{"formula": "AsIn2Sb", "sg": "P1", "case": "tin substituting for antimony (SnSb) (site 1 of 2), 1 out of 8", "xc": "TM", "remark": "doubtful: it includes the strain energy of another functional's geometry", "substitution energy E_sub [eV]": 0.8}
{"formula": "Ta2PdAl3", "sg": "P63/mmc", "xc": "EAM (force field)", "remark": "doubtful: it relaxed to a cell whose proportions differ from the given one's by over 8%", "G_VRH [GPa]": 28.09, "modulus of elasticity (Hill average) [GPa]": 78.78, "stiffness matrix element C11 [GPa]": 176.9, "stiffness matrix element C12 [GPa]": 113.7, "stiffness matrix element C13 [GPa]": 108.3, "stiffness matrix element C33 [GPa]": 193.7}
{"formula": "Ag5Cu", "sg": "Amm2", "xc": "HISS", "calculated energy gap [eV]": 0.0}
{"formula": "Br3KSr", "sg": "R-3", "case": "selenium substituting for bromine (SeBr), doped with 16.7% selenium", "xc": "HSE06", "lattice parameter a [Å]": 7.941, "unit-cell parameter c [Å]": 22.18, "average of the 4 shortest interatomic distances from the doping site [Å]": 3.268, "change in average atomic volume [%]": 1.290}
{"formula": "Au2PtZn", "sg": "I-4m2", "case": "neutral gold vacancy defect (VAu) (site 1 of 2), 32-atom cell, chemical potentials of the pure elements", "xc": "GGA-PBEsol", "formation energy E_f [eV]": 1.0}
{"formula": "AlCNb", "sg": "P4/nmm", "case": "neutral aluminum vacancy defect (VAl), periodic cell with 48 atoms", "xc": "GGA-PBEsol", "electronic density of states near the Fermi level (within about 0.4 eV) [states/eV per atom]": 0.427}
{"formula": "Ag5Br2F3", "sg": "C2/m", "case": "(100)-oriented surface, thickness t = 5.1 Å", "xc": "GGA-PBEsol", "electron affinity [eV]": 5.0}
{"formula": "Mg2Pb3SSe3Te", "sg": "Imm2", "xc": "PET-OMat-S (machine-learned potential)", "formation energy from the elements [eV atom⁻¹]": -0.7}
{"formula": "Ba2O8SrV2", "sg": "R-3m", "case": "neutral strontium-on-barium antisite defect (Sr_Ba), periodic cell with 26 atoms", "xc": "r²SCAN", "average outward breathing displacement of the defect's nearest neighbours [Å]": -0.034, "largest displacement magnitude among host-lattice atoms [Å]": 0.085}
{"formula": "WMo2VSe8", "sg": "Pmm2", "xc": "optB88-vdW", "electronic density of states near the Fermi level (within about 0.4 eV) [states/eV per atom]": 0.377}
{"formula": "AgAl2Cu2", "sg": "P4/m", "xc": "GGA-PBEsol", "electronic density of states near the Fermi level (within about 0.4 eV) [states/eV per atom]": 0.205}
{"formula": "SrMg4O5", "sg": "C2/m", "xc": "HSE06", "calculated energy gap [eV]": 5.0}
{"formula": "Ge2MoSi2W", "sg": "P4/mmm", "xc": "GGA-PBEsol", "electronic density of states near the Fermi level (within about 0.2 eV) [states/eV per atom]": 0.145, "G_VRH [GPa]": 170.2, "modulus of elasticity (Hill average) [GPa]": 400.0, "stiffness matrix element C11 [GPa]": 387.1, "stiffness matrix element C12 [GPa]": 120.9, "stiffness matrix element C13 [GPa]": 95.29}
{"formula": "AlIn3Sb4", "sg": "R3m", "case": "phosphorus substituting for antimony (PSb) (site 4 of 4), 1 out of 16", "xc": "MACE-MPA-0 (machine-learned potential)", "substitution energy E_sub [eV]": -0.1}
{"formula": "greenockite (cadmium sulfide)", "case": "titanium substituting for cadmium (TiCd), doped with 12.5% titanium", "xc": "r²SCAN", "lattice parameter a [Å]": 4.153, "unit-cell parameter c [Å]": 6.741, "average of the 4 shortest interatomic distances from the doping site [Å]": 2.473, "change in average atomic volume [%]": -0.884}
{"formula": "1T-ZrTe2", "sg": "P-3m1", "case": "Au substituting for Zr, 1 in 9", "xc": "r2SCAN+rVV10", "lattice parameter a [Å]": 4.009, "unit-cell parameter c [Å]": 6.677, "average of the 6 shortest interatomic distances from the doping site [Å]": 2.905, "change in average atomic volume [%]": -0.495}
{"formula": "Ta2MoCo9", "sg": "P-3m1", "case": "(0001) surface, 6.2 Å film", "xc": "MACE-MPA-0 (machine-learned potential)", "surface energy σ [J m-2]": 2.6}
{"formula": "KCrS2", "sg": "P-3m1", "case": "(10-10) surface, 9.3 Å film", "xc": "r²SCAN", "surface energy σ [J m-2]": 0.5}
{"formula": "AgAlTe2", "sg": "I-42d", "case": "Na substituting for Ag, 1 in 8", "xc": "r2SCAN+rVV10", "substitution energy E_sub [eV]": -1.3}
{"formula": "3R-copper indium oxide", "case": "molybdenum substituting for indium (MoIn), 1 out of 7", "xc": "HSE06", "calculated widest band gap in the vicinity of the Fermi level [eV]": 1.338, "calculated occupied-unoccupied gap [eV]": 1.338, "M_tot per cell [μ_B]": 3, "maximum site-projected spin moment [μ_B]": 2.546}
{"formula": "Pt3S7SeSn", "sg": "P1", "case": "nitrogen substituting for sulfur (NS) (site 2 of 7), 1 out of 28", "xc": "rVV10", "calculated widest band gap in the vicinity of the Fermi level [eV]": 0.445, "calculated occupied-unoccupied gap [eV]": 0.445}
{"formula": "Ir2SSb2Te", "sg": "P2_1", "xc": "GGA-PBEsol", "hole effective mass (harmonic mean over directions) [m_0]": 0.327, "mixing energy relative to IrSbTe and IrSbS in the P213 structure [meV/atom]": 67.92}
{"formula": "AlNiSc", "sg": "P31m", "case": "germanium substituting for aluminum (GeAl), 1 out of 9", "xc": "GGA-PBEsol", "electronic density of states near the Fermi level (within about 0.4 eV) [states/eV per atom]": 0.666}
{"formula": "AlAsGa3N3", "sg": "Cm", "xc": "BEEF-vdW", "electronic density of states near the Fermi level (within about 0.4 eV) [states/eV per atom]": 0.042}